{"formula": "gaseous TiF3(NH2)", "case": "name: amidotrifluorotitanium", "xc": "B2GP-PLYP-D3(BJ)//ωB97X-D3(BJ)", "remark": "not checked against measurements", "VIE [eV]": 10.86, "ionization energy (adiabatic) [eV]": 10.10, "vertical first electron affinity [eV]": 0.29, "adiabatic electron affinity EA_ad [eV]": 1.14, "vertical photodetachment energy of the anion [eV]": 1.84}
{"formula": "the gas-phase dissociation SiFBrI⁻ → SiFI + Br⁻", "xc": "ωB97M-V//ωB97X-D3(BJ)", "remark": "not checked against measurements", "D(0 K) [eV]": 1.89}
{"formula": "amorphous phase of In-Ga-Zn-O with 3:1:1 cation stoichiometry", "case": "O atom (neighbours In at 2.10 Å (which has 5 O), In at 2.16 Å (4 O), In at 2.26 Å (6 O), In at 2.45 Å (6 O); 2.27 Å from the defect) at an O vacancy (charge +2; the missing O was bonded to 3 In; nearest metals In at 2.1 Å, In at 2.2 Å, In at 2.3 Å, In at 3.2 Å and In at 3.3 Å), convolved with a 1 eV broadening function, energies calibrated on the observed peak of ZnO", "xc": "LAK with a full core hole on r2SCAN geometries", "remark": "such values missed their lab check; a learned potential made the glass", "O K-edge absorption onset at a cross section of 0.25 Mb [eV]": 530.84, "normalized first moment of the O K-edge XAS spectrum over 528–548 eV [eV]": 538.22, "energy of the 1st of 3 peaks in the oxygen K-edge X-ray absorption spectrum [eV]": 532.4, "energy position of oxygen K-edge XANES peak 2 of 3 [eV]": 538.6, "O K-edge XAS peak energy E_peak (3rd of 3) [eV]": 541.6}
{"formula": "surface decomposition of AlH(CH3)2I* to AlH(CH3)2* + I* on the Al termination of Al3Ta(110)", "xc": "optB88-vdW//rev-vdW-DF2", "remark": "this method puts whole depositions too far uphill", "reaction energy for separately adsorbed reactants and products [eV]": -0.23}
{"formula": "Ru(0001) with 8.9 F per nm² on its terrace", "case": "etch step *RuF3 + *F → RuF4(g) (the Ru is an adatom, and takes F from the terrace), 1.01 nm² cell", "xc": "rev-vdW-DF2//r2SCAN+rVV10", "remark": "not checked against measurements; the path was followed in a higher electronic state", "reaction energy to the adsorbed products, before desorption [eV]": -0.30}
{"formula": "O in place of one Ti atom 4.2 Å below the Si-terminated C49-TiSi2(021) surface", "case": "axes a < c < b, O relaxes off the site", "xc": "RPBE on rescaled rev-vdW-DF2 geometries", "remark": "the same calculation in rev-vdW-DF2 missed its lab check on pure metals; the real surface would probably be partly covered by its own adatoms", "E_sub (O from H2O(g) − H2(g), Ti to Ti(s)) [eV]": 3.82, "segregation energy relative to the equivalent site 4.5 Å below the surface (negative if this site is favored) [eV]": 0.11}
{"formula": "non-crystalline InGaZnO4", "case": "Ga atom (neighbours O at 1.91, 1.93, 1.96 and 2.17 Å; H at 1.67 Å; nearest metal Ga at 3.10 Å; 1.67 Å from the defect) at an O vacancy holding one H (charge +1; as H on metal; the missing O was bonded to 1 In, 1 Ga and 1 Zn; nearest metals Ga at 2.0 Å, In at 2.3 Å, Zn at 2.5 Å, Ga at 2.8 Å and Ga at 3.2 Å)", "xc": "HSE06 ΔSCF on r2SCAN geometries", "remark": "not checked against measurements; a learned potential made the glass; without the cell's charged background, about 0.2 eV higher per unit of positive charge", "Ga 2p binding energy relative to the average for gallium in the defect-free film [eV]": 0.53}
{"formula": "first saddle point on the reaction path for In–N bond rupture by HF in water-solvated In(OH)F(H2O)-NHIn(OH)2(H2O) (cluster model for InN)", "case": "3 further explicit waters, etchant at 1 mol/L, a path on which the metal first binds the new group; at this point: In-F forms and In-O breaks", "xc": "ωB97M-V/SMD//B3LYP-D4", "Wiberg bond index of the In–N bond to the leaving group": 0.47, "intrinsic atomic orbital (IAO) charge on the In center [e]": 1.59, "IAO partial charge of the leaving nitrogen atom [e]": -1.00, "WBI(In–F, forming)": 0.15}
{"formula": "non-crystalline HfO2 with 6.7 surface OH groups per square nanometer", "case": "dimethylbis(methylcyclopentadienyl)hafnium adsorbed on a full inhibitor layer of (dimethylamino)trimethylsilane (bound by SiMe3(NMe2) + H* → SiC3H9* + C2H7N; 2.5 per nm²), less one molecule per cell,, 1.19 nm² of surface per supercell", "xc": "transition-state theory on rev-vdW-DF2//r2SCAN+rVV10", "remark": "not checked against measurements; one patch of a glass that a learned potential made; with estimated vibrations", "Ea(molecular desorption, 250 °C) in the Arrhenius rate law [eV]": 0.78, "base-10 logarithm of the rate constant for desorption of the intact molecule in s⁻¹ at 150 °C": 9.1, "base-10 logarithm of the rate constant for desorption of the intact molecule in s⁻¹ at 250 °C": 10.9, "base-10 logarithm of the rate constant for desorption of the intact molecule in s⁻¹ at 350 °C": 12.1}
{"formula": "N2H4(a) → NH2NH(a) + H(a) on the Rh(111) surface with a preadsorbed chlorine density of 4.0 atoms/nm²", "case": "1.01 nm² cell", "xc": "rev-vdW-DF2", "remark": "this method missed its lab check on clean surfaces' barriers; any barrier to entering the layer is left out", "ETS − E(gas-phase reactant) [eV]": -0.59}
{"formula": "gaseous TeH(SiMe3)⁺", "case": "doublet, cation of: hydrido(trimethylsilyl)tellurium", "xc": "ωB97X-D3(BJ)", "q_Hirshfeld(Te) [e]": 0.50, "charge from Hirshfeld population analysis on the lone H bound to the central Te [e]": 0.06, "Hirshfeld charge on the trimethylsilyl ligand [e]": 0.44, "Te Hirshfeld spin population": 0.93, "Hirshfeld spin population ρ_spin of the single-atom H substituent on the central Te": 0.01, "Hirshfeld spin population on the trimethylsilyl ligand": 0.06}
{"formula": "non-crystalline In-Zn oxide of metal composition In:Zn = 1:3", "case": "Zn atom (bonded to 4 O; 3.49 Å from the defect) at an O vacancy holding one H (charge +1; as H on metal; the missing O was bonded to 1 In and 3 Zn; nearest metals Zn at 1.9 Å, In at 2.1 Å, Zn at 2.3 Å, Zn at 2.8 Å and Zn at 3.2 Å)", "xc": "DFT-r2SCAN", "remark": "not checked against measurements; a learned potential made the glass; without the cell's charged background, about 0.2 eV higher per unit of positive charge; with the core hole its sign may differ", "Zn 1s BE shift (initial state only) vs. mean Zn BE of the defect-free film [eV]": 0.31, "initial-state Zn 1s core-level binding energy shift relative to the same atom in the defect-free structure [eV]": 0.06}